DFT results

Formula; Symmetry; Case; Method; Theoretical band gap [eV]
BeRbF3; #19; (001)-oriented surface, 12.5 Å thick layer; hybrid DFT (HSE06); 8.3